{"compound": "rutile stannic oxide", "space_group": "P4_2/mnm", "system": "substitutional zinc impurity at the tin site (ZnSn), charge 0, S = 1, approximately C2v symmetry", "method": "DFT-HSE06", "remark": "a lower, rearranged state exists", "net spin magnetization summed over all O sites [electrons]": 2.04, "net spin magnetization summed over all Sn sites [electrons]": -0.03, "net spin magnetization summed over all Zn sites [electrons]": -0.01}